r2SCAN with HSE06 band edges run on ferroelectric orthorhombic HfO2, Ar interstitial, dopant-favourable growth limit, μ_Ar − μ_Ar(elemental) = 0 eV (remark: a lower state may be missing; not checked against measurements) finished: formation energy with Fermi level at valence band top (charge +1) = 6.13 eV, formation energy with Fermi level at valence band top (charge 0) = 7.38 eV, formation energy with Fermi level at valence band top (charge -1) = 12.37 eV, formation energy with Fermi level at valence band top (charge -2) = 17.39 eV, formation energy with Fermi level in mid gap = 7.38 eV
HSE06 + Boltzmann transport with a constant mean free path run on intermetallic SrAu2In2 (Pnma), geometry optimized at the r²SCAN level, axis convention b < a < c (remark: not checked against measurements) finished: transverse orbital magnetoresistance Δρ/ρ (averaged over three axes, with field times mean free path at 100 T nm) = 5.6 %, transverse orbital magnetoresistance Δρ/ρ (averaged over three axes, with field times mean free path at 1000 T nm) = 110 %, longitudinal orbital magnetoresistance Δρ/ρ (averaged over three axes, with field times mean free path at 100 T nm) = 2.9 %, longitudinal orbital magnetoresistance Δρ/ρ (averaged over three axes, with field times mean free path at 1000 T nm) = 35 %
rev-vdW-DF2 run on I_N in free-standing monolayer h-BN (remark: the conduction band edge is a weakly bound state; such values missed their lab check) finished: transition level below conduction band (+2/+1) = 5.59 eV, transition level below conduction band (+1/0) = 4.77 eV, transition level below conduction band (0/-1) = 0.06 eV
r2SCAN-D4//PBE0-D3(BJ) run on gas-phase reaction SeCl2 + H2O → SeCl(OH) + HCl (remark: not checked against measurements) finished: reaction enthalpy at 298 K = 33.4 kJ/mol
ωB97X-D3(BJ) run on complex formed between WCl5 and Si(OH)(OSiH3)3 in the gas phase before they react to yield W(OH)Cl4 and SiCl(OSiH3)3, doublet; second reactant: a molecular model of a lone silanol; surface modeled: silica finished: entropy at 298 K and 1 bar relative to the separated reactants = -197.0 J/(mol K), total Hirshfeld charge on the first reactant's atoms = -0.10 e, net spin population on the first reactant's atoms = 0.98
ωB97M-V without VV10//ωB97X-D3(BJ) run on gaseous Fe(CO)2(NO), name: dicarbonyl(nitrosyl)iron (remark: not checked against measurements; spin-contaminated) finished: mean static electronic polarizability = 12.5 Å³
r2SCAN+rVV10 run on single Mo adatom at a close-packed step on Mo(110) with In in every other edge site (remark: the adatom is metastable, as it's lower once it enters or rearranges the surface; the slab's magnetism may be an artefact; the added element's arrangement is assumed) finished: distance to the nearest Mo atom (at the step's foot) = 2.37 Å, Bader charge (at the step's foot) = -0.10 e, magnitude of its Hirshfeld spin moment (at the step's foot) = 0.01 μB
scalar-relativistic CCSD(T) run on isolated neutral Ar–Te diatomic system, CM-frame energies, classical scattering off the repulsive wall of the lowest electronic state found (remark: not checked against measurements) finished: momentum-transfer cross section (at 100 eV) = 4.80 Å², momentum-transfer cross section (at 300 eV) = 2.84 Å², momentum-transfer cross section (at 1000 eV) = 1.42 Å², momentum-transfer cross section (at 3000 eV) = 0.690 Å²